## Fe5IrSi2 (space group P-4m2)
r2SCAN results
electrons per atom (filled shells, Fe 3d): 6.8
band centre from the Fermi level (filled shells, Fe 3d): -2.62 eV
electrons per atom (filled shells, Ir 5d): 8.2
band centre from the Fermi level (filled shells, Ir 5d): -4.03 eV
electrons per atom (filled shells, Si 3p): 3.1
band centre from the Fermi level (filled shells, Si 3p): -5.00 eV